Pt2NiGa (space group P4/mmm, #123) | r²SCAN | volume per atom: 13.8 Å³/atom